TlCdF2Cl (P4mm) | DFT-r2SCAN | computed maximum gap around the Fermi energy: 2.989 eV | computed electronic gap between occupied and empty levels: 2.989 eV
La2CuZn4Ga3 (P-4m2), neutral Ga monovacancy (V_Ga) (4-fold site), 30-atom host supercell | DFT-r2SCAN | mean radial shift ⟨Δr⟩ of the defect's first neighbours (negative if inward): -0.213 angstrom | maximum atomic displacement in the host lattice: 0.297 angstrom
BaZnSe2 (P42/m), Sb incorporated on the Zn sublattice (Sb_Zn), substitution level 1/8 | r2SCAN+rVV10 | total spin magnetic moment of the cell: 1 μ_B | largest local magnetic moment (spin contribution): 0.205 μ_B
Ru5Co7 (P3m1) | MACE-MPA-0 (machine-learned potential) | C44: 99.86 GPa | isotropic Poisson ratio (VRH): 0.274
ordered In0.75Al0.25Sb (C2), neutral Al on the Sb site (Al_Sb) (next to 2 Al and 2 In), 48-atom host supercell | DFT-HSE06 (remark: doubtful: the k-mesh, or the interpolation on it, may be too coarse) | computed maximum gap around the Fermi energy: 0.555 eV
Zr2TiSn (P4/mmm) | DFT-r2SCAN | DOS within ~0.4 eV of EF: 1.200 states/eV per atom
Cu2Si (P-62m) | DFT-r2SCAN | DOS within ~0.4 eV of EF: 0.245 states/eV per atom
Cd2GeAs4 (Pnma), Mn incorporated on the As sublattice (Mn_As) (4-fold site), substitution level 1/16 | DFT-HSE06 (remark: doubtful: it includes the strain energy of another functional's geometry) | energy of substitution: 2.21 eV
Rb2LiCoCl6 (P-3m1) | DFT-PBEsol | lowest zone-centre optic mode frequency (negative when imaginary): 52.61 cm^-1
TaFe4Zn (F-43m), neutral interstitial N (N_i), 24-atom host supercell | DFT (LDA) | DOS within ~0.4 eV of EF: 0.891 states/eV per atom | spin polarization near the Fermi level: -10.96 % | total spin magnetic moment of the cell: 21.56 μ_B | largest local magnetic moment (spin contribution): 1.579 μ_B
TaMnB4 (P6/mmm), Cu incorporated on the Mn sublattice (Cu_Mn), substitution level 1/8 | DFT (LDA) | DOS within ~0.4 eV of EF: 0.314 states/eV per atom | spin polarization near the Fermi level: -5.87 % | total spin magnetic moment of the cell: 3.414 μ_B | largest local magnetic moment (spin contribution): 1.881 μ_B
Bi3SbS6, (110) film, about 8 Å thick (on the ordered crystal's own axes) | DFT-PBEsol | conduction band minimum below the vacuum level: 4.38 eV
CoAl2TeO8(010) surface (Cmmm), slab thickness = 9.5 Å | DFT-r2SCAN | mean nearest-neighbor separation: 1.867 angstrom | slab thickness between the outermost nuclei: 8.925 angstrom | minimum distance between any two atoms: 1.834 angstrom
Cs2CaH4 (I4/mmm), neutral Ca interstitial (Ca_i), 35-atom host supercell | r2SCAN+D3(BJ)-ATM (remark: doubtful: the moment doesn't fit the electron count, so bands are partly filled on this k-mesh) | total spin magnetic moment of the cell: 1.111 μ_B | largest local magnetic moment (spin contribution): 0.146 μ_B
AuAg4 (I4/mmm) | r2SCAN+SOC | DOS within ~0.2 eV of EF: 0.240 states/eV per atom
ScVO3 (Pnma), (001) surface, 10.0 Å film | r2SCAN+rVV10 | largest local magnetic moment (spin contribution): 1.584 μ_B
ScInS3, sheet | DFT-PBEsol | computed maximum gap around the Fermi energy: 1.740 eV | computed electronic gap between occupied and empty levels: 1.740 eV
Ga5AlP4Sb2 (Pmm2), Se incorporated on the Sb sublattice (Se_Sb), substitution level 1/8 | DFT-HSE06 (remark: doubtful: it includes the strain energy of another functional's geometry) | energy of substitution: -0.02 eV
Ba2Ag2Se3 (P-1) | DFT-HSE06 | computed maximum gap around the Fermi energy: 2.030 eV | computed electronic gap between occupied and empty levels: 2.030 eV
Zn4Cd3InGa4 (I4mm) | DFT-HSE06 | computed band gap: 0.00 eV
Sc5Ge3 (P63/mcm), Nb incorporated on the Sc sublattice (Nb_Sc) (8-fold site), 10% Nb-doped | DFT-PBEsol | DOS within ~0.4 eV of EF: 0.734 states/eV per atom
Ti6MnIn2 (P-62m), Hg incorporated on the In sublattice (Hg_In), substitution level 1/6 | DFT (LDA) | DOS within ~0.4 eV of EF: 1.254 states/eV per atom
In2Al5As5Sb2 (Cm), neutral In-on-Al antisite (site 2 of 5), 42-atom cell | DFT (LDA) | computed electronic gap between occupied and empty levels: 0.119 eV
MgLa2Pt3Zn4 (P-4m2), neutral La on the Zn site (La_Zn) (site 2 of 3), 30-atom supercell, referenced to the pure elements | SOGGA (remark: doubtful: it includes the strain energy of another functional's geometry) | energy of formation: 0.20 eV
SnSeTe (Pnma) | HSEsol | DOS within ~0.4 eV of EF: 0.179 states/eV per atom
Zr2TaFe(110) surface (P4mm), slab thickness = 6.6 Å | PBEsol+DMFT | largest long-lived d-shell local moment in the paramagnetic state: 0.511 μ_B | maximum equal-time d-shell moment: 1.872 μ_B | quasiparticle mass enhancement factor m*/mb: 1.195
ZrP2O7(001) surface (Pnnm), slab thickness = 10.9 Å | DFT (LDA) | conduction band minimum below the vacuum level: 5.63 eV
AcZnPO (R-3m) | r2SCAN+rVV10 | computed maximum gap around the Fermi energy: 1.224 eV | computed electronic gap between occupied and empty levels: 1.224 eV
Y3Ni2CuAl3, (10-10) film, about 12 Å thick (on the ordered crystal's own axes), with Er for the outermost Y | DFT-PBEsol | magnetic moment: 0.27 μB per atom
Ca3V2O7 (I4/mmm) | PBEsol+DMFT | largest long-lived d-shell local moment in the paramagnetic state: 0.393 μ_B | maximum equal-time d-shell moment: 1.569 μ_B | quasiparticle mass enhancement factor m*/mb: 1.624
AgCuF6(11-20) surface (R-3), slab thickness = 5.2 Å | DFT-r2SCAN | largest local magnetic moment (spin contribution): 0.000 μ_B
YAgS2(100) surface (C2), slab thickness = 10.0 Å | TASK | ionization potential (IP): 6.26 eV